Calculated properties

H₃PO₄-promoted Si–O bond cleavage by water in the gallium silicate cluster Si(OH)₃-OGa(OH)₂(H₂O) in aqueous solution, plus 3 explicit H2O, etchant conc. 1 M, proceeding associatively by ωB97M-V/C-PCM//B3LYP-D4 (remark: this method missed its lab check; the change with temperature is unreliable; B3LYP-D4 and ωB97M-V disagree, so the saddle may be misplaced; the metal has fewer neighbors than in many solids, so may react far more easily than its film; the metal may hold too few waters; forms with a further bridge, which can be much lower, were left out) → log10(k_Eyring/s⁻¹) per bond at 80 °C with 1 mol/L etchant 3.4, log10(k_Eyring/s⁻¹) per bond at 160 °C with 1 mol/L etchant 2.8
monoclinic ZrO₂(-111) hydroxylated to 4.5 bridged OH groups/nm², surface O atom (bonded to Zr, and to S of the adsorbate; accepting an H bond from Cl; 0.4 Å above the adsorbate-free surface's top heavy atom) beside reacted SOCl2 (split into OS (on O and Zr), HCl (with H from the slab, on Zr) and Cl (on Zr)), adsorption density 0.75 nm⁻² by r2SCAN ΔSCF on r2SCAN+rVV10 geometries (remark: its lab check passed, but had no case like this; other products may be lower) → O 1s core-level binding energy (CLBE, from the surface's pre-adsorption vacuum level, aligned to one measured peak) 536.64 eV, O 1s relative binding energy (substrate line set to zero) 1.98 eV, initial-state contribution to the substrate-referenced oxygen 1s binding-energy shift 1.36 eV, O 1s XPS shift due to final-state effects, measured from the substrate's own peak 0.62 eV
Sr/Ta co-doped orthorhombic Pbcn HfO₂ with 3.12% Sr and 6.25% Ta on the cation sites, σ = 0, single SQS configuration, Hf₂₉Ta₂SrO₆₄ by HSE06 on r2SCAN+rVV10 geometries (remark: not checked against measurements) → highest occupied level relative to that of the polar Pca2_1 phase, aligned at the anions -0.28 eV, conduction band minimum relative to that of the polar Pca21 phase (aligned at the anions) 0.25 eV
hexagonal AlNTi₂ (space group P6₃/mmc, No. 194), sodium diffusing by the vacancy mechanism, on the Al sublattice, in a pair with one Al vacancy by r2SCAN meta-GGA (remark: this method missed its lab check; diffusion in real samples may be far faster) → activation energy for diffusion including the vacancy formation energy relative to bulk aluminum 4.02 eV
amorphous SiO₂ with a surface OH concentration of 4.1 per nm², reaction O-H* + O-Cu(hfac)* → (O)2Cu* + Hhfac (later ligand exchange; following O-H* + Cu(hfac)2 → O-Cu(hfac)* + Hhfac; the grafted Cu is bonded to one O and one OH of the surface), A = 1.45 nm² per surface cell by transition-state theory on HSE06-D3(BJ)//r2SCAN+rVV10 (remark: r2SCAN+rVV10 missed its lab check on barriers; a higher saddle may lie on the way; a lower path may exist; may be largely strain; one patch of a glass that a learned potential made; the products lie above the transition state) → log10 of k in 1/s for the activated step at a temperature of 100 °C -5.8, log10 of k in 1/s for the activated step at a temperature of 200 °C -1.9, log10 of k in 1/s for the activated step at a temperature of 300 °C 0.7, log10 of k in 1/s for the activated step at a temperature of 400 °C 2.4
bare (111)-oriented Al, band of the symmetric Al-Mo stretch of Mo bonded to four Al and four Cl (mixed with the motion of the slab's own bonds; Al-Cl stretch of Cl bonded to Al and Mo; one mode per cell) at the reacting site before the step MoCl4* → MoCl3* + Cl* (earlier: MoCl5 dissociates at its bond to Cl), in-plane cell area of 1.1 nm² by rev-vdW-DF2 (remark: not checked against measurements) → IR intensity per cell with the field normal to the surface 0.3 km/mol
Al(C5H7O2)I2 adsorbed on Al-terminated NiAl(100), acac: acetylacetonate by rev-vdW-DF2 (remark: this method missed its lab check on binding energies) → harmonic Gibbs free energy of adsorption at 10 Pa and 200 °C -2.24 eV, harmonic Gibbs free energy of adsorption at 10 Pa and 300 °C -1.93 eV, harmonic Gibbs free energy of adsorption at 10 Pa and 400 °C -1.62 eV
β-Si3N4(10-10) with 4.5 NH2 and 4.5 NH per nm², band of the antisymmetric Hf-N stretch of N bonded to two C and Hf (mixed with the rock of CH3 bonded to N; one mode per cell) at the reacting site after the step N-H* + Hf(NMe2)4 → N-Hf(NMe2)3* + HNMe2, 1.3 nm² cell by rev-vdW-DF2 (remark: the product may have lower forms) → avg. bond length (stretching bonds) 2.088 Å
amorphous oxide with a metal composition of In:Ga:Zn = 1:3:2, hydroxyl's H at interstitial H (charge +1) by LAK on r2SCAN geometries (remark: such values missed their lab check, which had only other elements; a learned potential made the glass; some sites include a lasting rearrangement of the glass) → ²H nuclear quadrupole coupling constant C_Q (mean absolute value, 35 sites) 0.241 MHz, lower end of the range of ²H C_Q magnitudes at 35 sites 0.161 MHz, upper end of the range of ²H C_Q magnitudes at 35 sites 0.298 MHz, standard deviation (1σ) of the magnitude of the ²H quadrupolar coupling constant C_Q over 35 sites 0.041 MHz, mean ²H abs(C_Q), 3 sites whose O is bonded to 2 Ga 0.225 MHz, magnitude of the ²H NQCC C_Q, 5-site average for O–H groups bound through O to 1 Ga and 1 Zn 0.257 MHz
amorphous In-Ga-Zn oxide (In:Ga:Zn = 1:4:1), In atom (with a share of the trapped electrons; neighbours O at 2.23, 2.24, 2.28, 2.36 and 2.45 Å; nearest metal Zn at 2.61 Å; 3.31 Å from the defect) at interstitial H (charge -1; as a hydroxyl; nearest metals Ga at 2.3 Å, Ga at 2.5 Å, Ga at 2.5 Å, Ga at 2.9 Å and In at 3.3 Å) by LAK on r2SCAN geometries (remark: such values missed their lab check, which had only other elements; a learned potential made the glass; metals trap two of the electrons, and in HSE06 such forms are almost never as stable as charge +1; includes a lasting rearrangement of the glass) → ¹¹⁵In nuclear quadrupole coupling constant (C_Q) -328 MHz, asymmetry ηQ of the quadrupole coupling tensor 0.31
CH₃NCH₂_ads → CH₂NCH₂_ads + H_ads on aluminum-terminated Ni₂Al₃(10-11) by RPBE//rev-vdW-DF2 → activation barrier relative to the adsorbed reactant 0.81 eV, energy of the activated complex relative to the reactant in the gas phase -0.95 eV
exchange reaction ReF₆(g) + BCl₃(g) → ReClF₅(g) + BCl₂F(g) by PBE0-D3(BJ)//ωB97X-D3(BJ) (remark: not checked against measurements; strong spin-orbit coupling is left out) → enthalpy of TS 2 of 2 at 298 K relative to the separated reactants, doublet surface 53.0 kJ/mol
amorphous In-Ga-Zn oxide (In:Ga:Zn = 3:2:1), Ga atom (bonded to 4 O; 2.94 Å from the defect) at an O vacancy (charge +2; the missing O was bonded to 1 In and 2 Ga; nearest metals Ga at 1.7 Å, In at 2.4 Å, Ga at 2.9 Å, Ga at 3.0 Å and In at 3.4 Å) by r2SCAN meta-GGA (remark: not checked against measurements; a learned potential made the glass; includes a lasting rearrangement of the glass; without the cell's charged background, about 0.2 eV higher per unit of positive charge; with the core hole its sign may differ) → Ga 1s BE shift (initial state only) vs. mean Ga BE of the defect-free film -0.11 eV, Ga 1s binding energy shift in the initial-state approximation, relative to the same atom without the defect -0.03 eV
gaseous CrF, name: chromium monofluoride by G0W0@ωB97X-D3(BJ)//ωB97X-D3(BJ) (remark: not checked against measurements) → electron binding energy of occupied level 7, numbered downward from the highest with degenerate levels taken together 33.7 eV
surface-fluorinated monoclinic ZrO₂(-111) (F coverage: 18.0 atoms/nm²), reaction Zr(CH3COO)4* → Zr vacancy + Zr(CH3COO)4(g) at a top Zr atom (originally bonded to 6 F; already out on the surface, 6.4 Å from its lattice site), 1.33 nm² supercell with the surface rebuilt by r2SCAN+rVV10 (remark: not checked against measurements; includes a rearrangement of the surface; the surface has many rebuilt forms, and lower ones may exist; the surface is metastable, as it has a lower form) → desorption energy of the volatile etch product 4.38 eV
intermediate in the aqueous cleavage of the Ge-Ge bond of GeH-Ge at a corner of a ten-atom cage cut from germanium and capped with H, as on a (111) face (a cluster model of germanium) by water, 3 further explicit waters, in pure water, direct path with no adduct; at this point: with the bond broken and a new group on the center by B3LYP-D4/C-PCM → length of the Ge–Ge bond to the leaving group 3.420 Å, new Ge–O bond length 2.272 Å, bond angle between the newly attached and departing groups 166 °
interstitial H near the interfaces of ZrO₂ on an interfacial SiO₂ layer on Si(001), interface 2, first SiO₂/ZrO₂ contact, site 0.4 Å inside a-ZrO₂, coordinated by 1 O at q = +1, by 2 Zr at q = -1 by HSE06 hybrid DFT (remark: one site in one model; shallow levels aren't counted; includes a wider rearrangement of the stack; its depth differs with its charge) → preferred charge state for a Fermi level at the Si valence-band edge 1 e, q(EF = EC), Si -1 e
reaction Al(CH3CH(CH2)CH3)(iPr-amd)* → Al(iPr-amd)* + CH3CH(CH2)CH3* on Al/Cu-terminated θ-CuAl2(101), iPr-amd: N,N'-diisopropylacetamidinate by optB88-vdW//rev-vdW-DF2 (remark: this method puts whole depositions too far uphill) → ΔrE for separately adsorbed species 0.42 eV
wurtzite aluminum nitride, Al_N, total magnetic moment 1 μB for q = -1 and 0 μB for q = -2 by HISS (remark: such values missed their lab check) → emission linewidth at 0 K for electron capture by the -1 charge state 0.50 eV, full width at half maximum of the emission band at 0 K for hole capture at charge -2 0.50 eV
first saddle point on the reaction path for W–O bond rupture by HF in water-solvated WO₂(OH)-OWO₂OH (cluster model for WO₃), 6 further explicit waters, etchant at 1 mol/L, a path on which the metal first binds the new group; at this point: W-F forms and H transfer by ωB97M-V/SMD//B3LYP-D4 → W-O Wiberg bond order (bond to the leaving group) 0.84, intrinsic atomic orbital partial charge on the central tungsten atom 2.08 e, IAO partial charge of the leaving oxygen atom -0.82 e, Wiberg bond order of the W–F bond being formed 0.05
an O vacancy with added F near the interface of Al2O3 on 4H-SiC(0001), 0.8 Å into the amorphous Al2O3 from interface 1, the Si face, (0001), of 4H-SiC against Al2O3 by r2SCAN meta-GGA (remark: one site in one model; not checked against measurements) → binding energy of F relative to a free F atom (positive if bound), charge state +1 before and after binding 6.93 eV
amorphous In-Ga-Zn oxide (In:Ga:Zn = 2:1:3), O atom (bonded to 2 In and 1 Ga; 3.77 Å from the defect) at interstitial H (charge -1; as H on metal; nearest metals Zn at 1.7 Å, Ga at 1.8 Å, In at 2.6 Å, Ga at 3.0 Å and Zn at 3.0 Å) by r2SCAN meta-GGA (remark: not checked against measurements; a learned potential made the glass; usually not the lowest form at this charge; without the cell's charged background, about 0.2 eV higher per unit of positive charge; with the core hole its sign may differ) → O 1s BE shift (initial state only) vs. mean O BE of the defect-free film -0.47 eV, O 1s binding energy shift in the initial-state approximation, relative to the same atom without the defect -0.04 eV
cubic calcium fluoride (space group Fm-3m, No. 225), P_Ca by HSE06 hybrid DFT (remark: this charge state isn't settled) → P dopant offset from the lattice site at q = +1 0.02 Å, P dopant offset from the lattice site at q = 0 0.18 Å
amorphous In-Zn oxide (In:Zn = 1:3), O atom (bonded to 4 Zn; 3.08 Å from the defect) at an O vacancy with one H 2.2 Å away (charge -1; as H on metal; the missing O was bonded to 1 In and 3 Zn; the metals nearest to the vacant site are Zn at 1.6 Å, In at 1.9 Å, Zn at 2.1 Å, Zn at 2.2 Å and Zn at 3.2 Å) by LAK on r2SCAN geometries (remark: such values missed their lab check; a learned potential made the glass; the structure isn't a minimum in HSE06; it may ionize in a larger cell; metals trap two of the electrons, and in HSE06 such forms are almost never as stable as charge +1) → ¹⁷O quadrupole coupling constant (C_Q) 3.02 MHz